With HSE06 hybrid DFT, we obtain for Ga2BaB2O7 [No. 155] a lattice parameter along the a axis of 5.032 Å, a c-axis length of 25.72 Å, a mass per unit volume of 3.625 g/cm^3 and a mean distance to the closest neighbouring atom of 1.576 Å. Calculations on Al2Ni [No. 12] ((100) in-plane biaxial strain of -1.5%) with r2SCAN meta-GGA yield a lattice parameter along the a axis of 13.46 Å, a b of 2.738 Å, a c-axis length of 4.393 Å, a mass per unit volume of 4.800 g/cm^3, a mean distance to the closest neighbouring atom of 2.486 Å and a minimum distance from Ni to its nearest neighbors of 2.457 Å.